Computed values

InAl2P3(11-20) surface (P3m1), 8.0 Å thick film / PBE0@PBE / conduction band minimum below the vacuum level 3.56 eV
Sc3AlIn2N6 (Cm), O_N defect (next to 1 Al, 4 In and 1 Sc), 8.33% O substitution / LAK / calculated largest spacing between adjacent energy levels near the Fermi level 1.951 eV / calculated energy separation between the highest filled and lowest empty states 0.000 eV
LaAu3, thin (0001)-oriented layer, thickness ~7 Å, Cd replacing the outermost La atoms / revPBE / workfunction 4.43 eV
Hf2Ti2NbN5 (R3m), Va_Ti (q = 0) defect (site 2 of 2), 40-atom host supercell / r2SCAN meta-GGA / mean radial displacement of the defect's first coordination shell (positive outward) 0.068 Å / maximum atomic displacement in the host lattice 0.155 Å
WMo7N8 (Pmm2), neutral Mo vacancy (site 5 of 5), 32-atom cell / DFT (PBEsol) / DOS within ~0.4 eV of EF 0.385 states/eV per atom
Al3GaTeSe3 (Cm) / PBE+D3(BJ) / mass density 4.118 g cm⁻³ / mean nearest-neighbour distance 2.486 Å / lattice constant a 16.53 Å / lattice parameter b 3.830 Å / lattice parameter c 6.612 Å / conventional-cell β 97.12 deg
MnFePtCo(110) surface (P4mm), 4.1 Å thick film / r2SCAN meta-GGA / magnetization M 2.38 μB per atom
IrCuAl2(110) surface (Cmme), 8.7 Å thick film / r2SCAN+SOC (remark: doubtful: it includes the strain energy of another functional's geometry) / surface formation energy 1.78 J m⁻²
Si3H, sheet, with Br for the outermost H / PBE0@PBE / calculated electronic band gap 2.16 eV
SnSi3Ge4 (P-43m), Va_Sn (q = 0) defect, 32-atom supercell, elemental reference states / r2SCAN meta-GGA / defect formation enthalpy ΔHf 2.90 eV
GaInSb2 (P3m1), Sb_In (q = 0) defect, 36-atom supercell, elemental reference states / DFT (PBE) (remark: doubtful) / defect formation enthalpy ΔHf 1.14 eV
TiNbCN(11-20) surface (R3m), 4.6 Å thick film / DFT (PBEsol) / workfunction 3.87 eV
rhodium metal (Rh), thin (001)-oriented layer, thickness ~12 Å, Pd replacing the outermost Rh atoms / DFT (PBE) / DOS within ~0.2 eV of EF 1.735 states/eV per atom
zeta′-Au5Sn / DFT (PBEsol) (remark: doubtful) / DOS within ~0.4 eV of EF 0.254 states/eV per atom
MgY2C2(11-20) surface (P-6m2), 3.7 Å thick film / DFT (PBEsol) / mean nearest-neighbour distance 2.361 Å / separation of the film's two opposite outermost atomic planes 3.076 Å / minimum interatomic distance 2.232 Å
Sr2Ag5Zn5 (P6mm) / DFT (PBEsol) (remark: doubtful) / DOS within ~0.4 eV of EF 0.488 states/eV per atom
Ga4Te2SeS (P3m1), H_i (q = 0) defect, 32-atom supercell, elemental reference states / r2SCAN+D3(BJ) (remark: doubtful: it includes the strain energy of another functional's geometry) / defect formation enthalpy ΔHf 1.40 eV
θ-tantalum nitride(11-20) surface, 7.4 Å thick film / DFT (PBE) / surface formation energy 3.09 J m⁻²
AlCu (R-3m), Zn_Al defect, 1 of 16 replaced / DFT (PBEsol) / DOS within ~0.4 eV of EF 0.313 states/eV per atom
white tin (tin) / DFT (PBE) / lattice constant a 5.932 Å / lattice parameter c 3.227 Å; vs measured: a = 5.831, c = 3.182 Å (βSn, in Ni-P-Sn multiphase sample, may dissolve Ni, XRD)
Ti2CSi(100) surface (Pmn21), 8.9 Å thick film / DFT (PBE) / DOS within ~0.2 eV of EF 0.442 states/eV per atom
CsRb3H4 (Pm-3m), Ba substituting for Cs, 1 in 4 / DFT (PBEsol) (remark: doubtful) / total magnetic moment per cell 0.329 μ_B / largest atomic spin magnetic moment 0.010 μ_B
LaIrSi3(100) surface (I4mm), 6.4 Å thick film / RPBE / calculated electronic band gap 0.00 eV; vs measured: bulk LaIrSi3 (I4mm): band gap = 0 eV (a metal, no gap)
Mg3Zn4CdS8 (Pm) / PET-OMAD-S+D3(BJ) (machine-learned potential) / GH 21.76 GPa / Young's modulus (Voigt–Reuss–Hill average) 59.10 GPa / Γ-point frequency of the computational cell's topmost phonon branch 405.2 cm-1 / formation energy referenced to the Pm phases of Mg3Zn5S8 and Mg3Cd5S8 4.415 meV atom⁻¹ / VRH Poisson's ratio 0.358 / isotropic aggregate VP 5.258 km s⁻¹
HgZn3Te3Se (Cm) / r2SCAN meta-GGA / electron effective mass m* 0.08 m0
TaWSi4(100) surface (C2/m), 4.0 Å thick film / DFT (PBEsol) / DOS within ~0.2 eV of EF 0.767 states/eV per atom
Bi5SbSe4Te5 (P3m1) / MACE-MPA-0+D3(BJ) (machine-learned potential) / elastic tensor component C44 20.73 GPa / VRH Poisson's ratio 0.300
scandia (Sc2O3) (R-3c), (0001)-oriented surface, 7.1 Å thick film / vdW-DF2 / ionization energy 8.64 eV
AuBiAsBr (R3m), two-dimensional (2D) nanosheet, 2 monolayers / PBE+D3(BJ) / calculated electronic band gap 0.00 eV
WGeSi(110) surface (I4mm), 11.6 Å thick film / DFT (PBE) / mean nearest-neighbour distance 2.567 Å / separation of the film's two opposite outermost atomic planes 9.717 Å / minimum interatomic distance 2.496 Å
Pd6Si2Ge (P-6) / PET-OMAD-S (machine-learned potential) / volume per atom 14.2 Å³ per atom
YGaO3(001) surface (C2/m), 12.0 Å thick film / PET-MAD-S 1.6 (machine-learned potential) / surface formation energy 1.69 J m⁻²